ωB97M-V//ωB97X-D3(BJ) predicts that the bimolecular gas-phase abstraction step H + WO$_{2}$Cl$_{2}$ → WO$_{2}$Cl + HCl (remark: this method missed its lab check on transition metals' reaction enthalpies; strong spin-orbit coupling is left out) has a Δ$_{r}$H(298 K) of 5.8 kJ/mol, a reaction Gibbs energy Δ$_{r}$G at 100 °C and 1 bar of -15.2 kJ/mol, a reaction Gibbs energy Δ$_{r}$G at 200 °C and 1 bar of -20.3 kJ/mol, a reaction Gibbs energy Δ$_{r}$G at 300 °C and 1 bar of -25.2 kJ/mol and a reaction Gibbs energy Δ$_{r}$G at 400 °C and 1 bar of -29.7 kJ/mol.
ωB97M-V//PBE0-D3(BJ) predicts that the gas-phase reaction SiH3OCH3 → SiH3O + CH3 (remark: not checked against measurements) has a Δ$_{r}$H(298 K) of 388.3 kJ/mol.
CCSD(T)//ωB97X-D3(BJ) gives the gas-phase ligand exchange Al(CH3CH(CH3)O)(CH3)2 + SiH3N(CH3)2 → Al(N(CH3)2)(CH3)2 + SiH3OCH(CH3)2 (remark: not checked against measurements) a Δ$_{r}$H(298 K) of 4.2 kJ/mol.
PBE0-D3(BJ)//ωB97X-D3(BJ) predicts that the gas-phase ligand exchange Cu(iPr-amd) + Al(CH3)3 → Cu(CH3) + Al(iPr-amd)(CH3)2 (iPr-amd: N,N'-diisopropylacetamidinate) (remark: not checked against measurements) has a Δ$_{r}$H(298 K) of -128.5 kJ/mol.
r2SCAN+rVV10//PBE0-D3(BJ) gives the gas-phase reaction Ti(N(CH3)2)3Cp → Ti(CH3NCH2)(N(CH3)2)Cp + HN(CH3)2 (remark: not checked against measurements) a Δ$_{r}$H(298 K) of 165.0 kJ/mol.
r2SCAN-D4//ωB97X-D3(BJ) gives the gas-phase reaction Al(CH3CH(CH3)O)(CH3)2 + SiH(OSiH3)3 → Al(Si(OSiH3)3)(CH3)2 + CH3CH(CH3)OH (second reactant: a molecular model of a hydride; surface modeled: silica) (remark: not checked against measurements; the new group bends back onto the metal, which a surface may not allow) a Δ$_{r}$H(298 K) of 154.8 kJ/mol.
ωB97M-V//ωB97X-D3(BJ) predicts that the gas-phase reaction Mo(CO)5 + Si(OH)(OSiH3)3 → MoH(OSi(OSiH3)3)(CO)5 (second reactant: a molecular model of a lone silanol; surface modeled: silica) (remark: not checked against measurements; the product's new H bridges the metal and a ligand's carbon) has a Δ$_{r}$H(298 K) of -1.7 kJ/mol, a reaction Gibbs energy Δ$_{r}$G at 100 °C and 1 bar of 71.6 kJ/mol, a reaction Gibbs energy Δ$_{r}$G at 200 °C and 1 bar of 92.3 kJ/mol, a reaction Gibbs energy Δ$_{r}$G at 300 °C and 1 bar of 112.9 kJ/mol and a reaction Gibbs energy Δ$_{r}$G at 400 °C and 1 bar of 133.4 kJ/mol.
ωB97M(2)//PBE0-D3(BJ) predicts that the gas-phase reaction Si(iBu)(OMe)3 → SiH(OMe)3 + Me2C=CH2 (remark: not checked against measurements) has a ΔH$_{rxn}$ at 298 K of 117.9 kJ/mol.
CCSD(T)//ωB97X-D3(BJ) gives the gas-phase protolysis IrCl3 + CH3OH → Ir(CH3O)Cl2 + HCl (remark: the same calculation in ωB97M-V missed its lab check on transition metals' reaction enthalpies; a ground state's spin is unsure; strong spin-orbit coupling is left out) a Δ$_{r}$H(298 K) of 8.2 kJ/mol.
ωB97M(2)//PBE0-D3(BJ) predicts that the gas-phase reaction Al(NiPr2)3 → Al(NHiPr)(NiPr2)2 + propene (remark: not checked against measurements) has a ΔH$_{rxn}$ at 298 K of 37.4 kJ/mol.
PBE0-D3(BJ) predicts that the gas-phase reaction WBr5 + H2 → WHBr4 + HBr (remark: not checked against measurements; spin-orbit coupling is treated only roughly) has a ΔH$_{rxn}$ at 298 K of 74.4 kJ/mol and a ΔS of reaction at T = 298 K and p = 1 bar of 43 J/(mol K).
ωB97M-V//ωB97X-D3(BJ) predicts that the gas-phase abstraction pathway from TiCl$_{4}$ + SiH$_{3}$ to TiCl$_{3}$ + SiH$_{3}$Cl (remark: this method missed its lab check on transition metals' reaction enthalpies) has a Δ$_{r}$H(298 K) of -115.8 kJ/mol, a reaction Gibbs energy Δ$_{r}$G at 100 °C and 1 bar of -122.0 kJ/mol, a reaction Gibbs energy Δ$_{r}$G at 200 °C and 1 bar of -123.2 kJ/mol, a reaction Gibbs energy Δ$_{r}$G at 300 °C and 1 bar of -124.3 kJ/mol and a reaction Gibbs energy Δ$_{r}$G at 400 °C and 1 bar of -125.3 kJ/mol.
CCSD(T)//ωB97X-D3(BJ) gives the gas-phase oxidative addition Ni(CO)3 + HI → NiHI(CO)3 (remark: the same calculation in ωB97M-V missed its lab check on transition metals' reaction enthalpies; a large T1 diagnostic; the path may end in a higher isomer of the product) a Δ$_{r}$H(298 K) of -38.6 kJ/mol.
ωB97M-V//PBE0-D3(BJ) predicts that the gas-phase reaction SiH2(CH3)2 → SiH(CH3)2 + H (remark: not checked against measurements) has a Δ$_{r}$H(298 K) of 395.3 kJ/mol.
PBE0-D3(BJ)//ωB97X-D3(BJ) predicts that Pt(CH$_{3}$)$_{2}$(CO)$_{2}$ + SiH$_{4}$ → Pt(SiH$_{3}$)(CH$_{3}$)(CO)$_{2}$ + CH$_{4}$ (silylation, gas phase) (remark: not checked against measurements) has a Δ$_{r}$H(298 K) of -92.2 kJ/mol.
PW6B95-D3(BJ)//ωB97X-D3(BJ) predicts that vapor-phase SiCl$_{2}$ insertion into a bond of BCl$_{3}$ producing BCl$_{2}$SiCl$_{3}$ has a Δ$_{r}$H(298 K) of -139.6 kJ/mol.